DFT results

Crystal	Space group	Theory	Result
YSc₂ZnN	No. 123	r2SCAN	V/N 18.5 A^3/atom
LaUO₂Cl₂	No. 99	r2SCAN+U shifted to the HSE06 gap	theoretical E_onset − Eg 0.33 eV; direct-transition absorption onset at α = 10 × 10⁴ cm⁻¹ 3.25 eV; 589 nm absorption coefficient due to k-conserving transitions 0.00 per μm; theoretical maximum power conversion efficiency of a 0.5 μm thick solar cell from direct absorption 11.6 %
LaMg₆Cu₆	No. 71	r2SCAN	ħω_p 4.20 eV; square root of the mean-square Fermi velocity 4.88 ×10⁵ m/s; product of resistivity and mean free path 14.6 ×10⁻¹⁶ Ω m²; minimum unscreened plasma frequency 3.96 eV; maximum plasma frequency 4.46 eV; electrical resistivity times electron mean free path (ρ·λ) for transport along the best axis 13.1 ×10⁻¹⁶ Ω m²
NaBS₂O₈	No. 13	r2SCAN	pressure derivative of the band gap 91.3 meV/GPa; theoretical band-gap deformation potential dE_g/d ln V -2.71 eV; theoretical slope of the minimum direct gap vs. ln(V/V0) -2.71 eV; hydrostatic bulk modulus 29.7 GPa
YPd₂ZnGa₂	No. 164	r2SCAN	average Y Bader charge 1.72 e; average Pd Bader charge -0.89 e; average Zn Bader charge 0.34 e; average Ga Bader charge -0.14 e
CsInO2	I-42d	r2SCAN	ΔHf -1.68 eV atom⁻¹
Hf₂GeN	No. 194	r2SCAN	average QTAIM atomic volume of Hf 13.3 Å³; average QTAIM atomic volume of Ge 22.2 Å³; average QTAIM atomic volume of N 12.0 Å³
Sc₃Hf₄	No. 176	r2SCAN	interband contribution to ε2 at 3 eV 15; interband contribution to ε2 at 5 eV 6.1
C₁₈H₁₀S₂	No. 14	r2SCAN+rVV10	hole effective mass mh* at 13° from [100] 0.63 m_0; b-axis hole mass mh,b 2.1 m_0; m* of holes at 13° from the normal to (001) 2.1 m_0
FrAuGa	Cmce	r2SCAN	PDOS(EF) of gold 5d orbitals per eV per atom of Au 0.006; PDOS(EF) of gallium 4s orbitals per eV per atom of Ga 0.00; PDOS(EF) of gallium 4p orbitals per eV per atom of Ga 0.068
HfZr₃In₂C₂	No. 156	r2SCAN	(ρλ)_max (worst transport axis) 88.7 ×10⁻¹⁶ Ω m²
TiCoPt	No. 63	r2SCAN	distance between the nearest titanium and cobalt atoms 2.48 Å; distance between the nearest cobalt and platinum atoms 2.64 Å
Ni₅Zn₂B₂	No. 64	r2SCAN	B NQCC (absolute value) 0.082 MHz; highest-frequency B NQR line 0.044 MHz
Sc₃Ni₄As₄	No. 71	r2SCAN	number of electrons in occupied 3d states per Sc atom 2.0; occupied Sc 3d band centre relative to EF -2.83 eV; number of electrons in occupied 3d states per Ni atom 8.9; occupied Ni 3d band centre relative to EF -2.22 eV; number of electrons in occupied 4s states per As atom 1.6; occupied As 4s band centre relative to EF -12.41 eV
Tl₂AgCuBr₆	No. 14	r2SCAN+U+rVV10	N(EF) 0.21 per eV per atom
K₂TcBr₅Cl	No. 107	r2SCAN+rVV10	mean Tc spin magnetic moment including the spin polarization it induces 3 Bohr magnetons